Computed values

| formula | space group | case | functional | remark | result |
|---|---|---|---|---|---|
| CoFe₂ | Cmcm | - | PBEsol+SOC | doubtful | N(E) within ~0.2 eV of EF 1.752 states/eV per atom; highest spin moment of any atom 1.225 Bohr magnetons; largest absolute orbital contribution to an atom's magnetic moment 0.034 Bohr magnetons |
| Mn₄PdNi | Amm2 | - | r2SCAN meta-GGA | - | N(E) within ~0.2 eV of EF 1.080 states/eV per atom |
| TaW₄Co₄ | I4/mmm | constrained to the TaW₄Mo₄ lattice | r2SCAN+rVV10 | - | N(E) within ~0.2 eV of EF 0.809 states/eV per atom; degree of spin polarisation around EF 3.04 %; highest spin moment of any atom 1.958 Bohr magnetons |
| Ru₉Pt | P-6m2 | - | DFT-LDA | - | N(E) within ~0.2 eV of EF 0.855 states/eV per atom |
| Mg5Hg3 | Cmmm | - | DFT (PBEsol) | - | N(E) within ~0.2 eV of EF 0.331 states/eV per atom |
| AlYCu₂ | Fm-3m | constrained to the AlYAg₂ lattice | DFT (PBEsol) | - | N(E) within ~0.2 eV of EF 0.454 states/eV per atom; average electron speed at the Fermi level 6.010 10⁵ m/s; elastic stiffness c11 74.86 GPa; elastic stiffness c12 31.23 GPa; elastic stiffness c44 -28.95 GPa |
| La₄WAs₂Te | P2/m | - | HSE06 hybrid DFT | doubtful: the run may have ended in a false, metastable or unconverged electronic or spin state | N(E) within ~0.2 eV of EF 0.643 states/eV per atom |
| NbSn2Se4Te2 | P3m1 | - | HSE06+D3(BJ) | - | N(E) within ~0.2 eV of EF 0.278 states/eV per atom |
| tetragonal rutile VO₂ | - | under +3.38% shear between [110] and [001] | AM05 | - | N(E) within ~0.2 eV of EF 0.539 states/eV per atom; degree of spin polarisation around EF 84.04 %; highest spin moment of any atom 1.026 Bohr magnetons |
| Sc3CoIn3Ge2 | P-62m | - | HSE06 hybrid DFT | - | N(E) within ~0.2 eV of EF 0.255 states/eV per atom |
| BaHfAs₂ | P6₃/mmc | - | DFT-LDA | - | N(E) within ~0.2 eV of EF 0.201 states/eV per atom |
| Zr₂FeSi₂ | C2/m | -0.5% [001] uniaxial strain | MS0 | - | N(E) within ~0.2 eV of EF 0.445 states/eV per atom |
| Fe₄IrPdSi₂ | P-4m2 | - | TM | - | N(E) within ~0.2 eV of EF 0.528 states/eV per atom; degree of spin polarisation around EF -11.83 %; highest spin moment of any atom 2.786 Bohr magnetons |
| Pb₂PtO₂F₂ | I4/mmm | constrained to the Ba₂PtO₂F₂ lattice | r2SCAN meta-GGA | - | N(E) within ~0.2 eV of EF 0.390 states/eV per atom |
| NiSnPd₃Al | P-6m2 | - | TASK | - | N(E) within ~0.2 eV of EF 0.403 states/eV per atom |
| PbCrF₆ | I4/mmm | constrained to the PbMoF₆ lattice | DFT (PBEsol) | - | N(E) within ~0.2 eV of EF 1.012 states/eV per atom; degree of spin polarisation around EF 100 %; G_VRH 15.34 GPa; Young's modulus (Voigt–Reuss–Hill average) 40.49 GPa; highest spin moment of any atom 1.702 Bohr magnetons; Poisson's ratio (Hill) 0.320 |